DFT results

Calculations on Li9Mg2ZnO3 (lithium magnesium zinc oxide) (#164) with HSE06 hybrid DFT yield a density of states within about 0.4 eV of the Fermi level of 0.351 states/eV per atom.
Calculations on Ba2CoPtN (barium cobalt platinum nitride) (#123) (under 6 GPa) with HISS yield a density of states within about 0.4 eV of the Fermi level of 0.063 states/eV per atom and a largest spin moment on one atom of 1.717 μB.
With r2SCAN meta-GGA, we obtain for Sc3RuCoAl3Ga (#6) (Pm configuration, 33% heteroatomic pairs) a density of states within about 0.4 eV of the Fermi level of 0.533 states/eV per atom.
Calculations on Nb8Ti3AlMo4 (Pm-3m) with r2SCAN meta-GGA yield a density of states within about 0.4 eV of the Fermi level of 1.090 states/eV per atom.
With r2SCAN+rVV10, we obtain for C26H12Cl4GaTe14 (#11) (remark: doubtful: the average over energy may be far from the value at the Fermi level itself, and can even change the other way) a density of states within about 0.4 eV of the Fermi level of 0.060 states/eV per atom.
With r2SCAN meta-GGA, we obtain for intermetallic Ir4CuNi3 (#42) a density of states within about 0.4 eV of the Fermi level of 1.229 states/eV per atom.
Calculations on intermetallic Ta2Mo9 (#12) with r2SCAN meta-GGA yield a density of states within about 0.4 eV of the Fermi level of 0.480 states/eV per atom.
Calculations on Pd8Ga6SnGe (palladium gallium tin germanide) (#146) with BEEF-vdW yield a density of states within about 0.4 eV of the Fermi level of 0.239 states/eV per atom.
Calculations on Sr4CuAuAs2 (strontium copper gold arsenide) (#123) (P4/mmm configuration, 67% heteroatomic pairs) with HSE06 hybrid DFT (remark: doubtful) yield a density of states within about 0.4 eV of the Fermi level of 0.225 states/eV per atom.
Calculations on intermetallic LaPdSn4 (#63) with DFT (PBEsol) yield a density of states within about 0.4 eV of the Fermi level of 0.492 states/eV per atom.
With DFT-LDA, we obtain for intermetallic CrAu3 (#221) (120° spiral spin structure) a density of states within about 0.4 eV of the Fermi level of 0.488 states/eV per atom, a largest spin moment on one atom of 3.555 μB and an energy relative to the parallel start of 29.03 meV per Cr atom.
Calculations on HfTi3Se8 (hafnium titanium selenide) (#12) with SCAN yield a density of states within about 0.4 eV of the Fermi level of 0.201 states/eV per atom.
Calculations on V3Se (vanadium selenide) (#121) (at the lattice parameters of V3S) with r2SCAN meta-GGA yield a density of states within about 0.4 eV of the Fermi level of 0.777 states/eV per atom.
Calculations on intermetallic Co8Rh3 (#12) with DFT (PBEsol) (remark: doubtful) yield a density of states within about 0.4 eV of the Fermi level of 1.448 states/eV per atom.
With DFT (PBEsol), we obtain for HfNb6C2N5 (#44) (under 12 GPa) a density of states within about 0.4 eV of the Fermi level of 0.400 states/eV per atom.
With DFT (PBEsol), we obtain for RbCuInF6 (rubidium copper indium fluoride) (#162) a density of states within about 0.4 eV of the Fermi level of 0.270 states/eV per atom, a spin polarisation near the Fermi level of -75.20 %, a largest spin moment on one atom of 0.803 μB and an energy relative to the P312 order of 90.74 meV/atom.
Calculations on CdPbCu4O6 (cadmium lead copper oxide) (#25) with r2SCAN meta-GGA yield a density of states within about 0.4 eV of the Fermi level of 0.306 states/eV per atom.
Calculations on Hf3NbRh12 (Im-3m) (at 6 GPa) with r2SCAN meta-GGA yield a density of states within about 0.4 eV of the Fermi level of 0.735 states/eV per atom.
With DFT (PBEsol), we obtain for Cr5Ge3C (#193) ([0001] axis strained by -3.6%, remaining dimensions unchanged) a density of states within about 0.4 eV of the Fermi level of 1.050 states/eV per atom, a largest spin moment on one atom of 0.009 μB, a uniaxial stress, positive in tension of -10.40 GPa and a spin polarisation near the Fermi level of -0.61 %.
With DFT (PBEsol), we obtain for Sc4GeSe3 (#13) a density of states within about 0.4 eV of the Fermi level of 0.413 states/eV per atom.
Calculations on Mg6Zn4CdSi (magnesium zinc cadmium silicide) (#65) with HSE06 hybrid DFT (remark: doubtful) yield a density of states within about 0.4 eV of the Fermi level of 0.281 states/eV per atom.
Calculations on NiAg2Cu2Ir2 (P1) (P1 order with 46% unlike pairs) with EV93 yield a density of states within about 0.4 eV of the Fermi level of 0.878 states/eV per atom.
Calculations on Np2Te5 (P42/nmc) (+0.5% uniaxial strain along [110]) with r2SCAN meta-GGA yield a density of states within about 0.4 eV of the Fermi level of 0.879 states/eV per atom, a spin polarisation near the Fermi level of 52.41 %, a largest spin moment on one atom of 3.655 μB, an energy relative to the unstrained cell of 0.076 meV/atom and a uniaxial stress, positive in tension of 0.144 GPa.
Calculations on In3TiCu2O6 (indium titanium copper oxide) (#12) with r2SCAN meta-GGA yield a density of states within about 0.4 eV of the Fermi level of 0.184 states/eV per atom.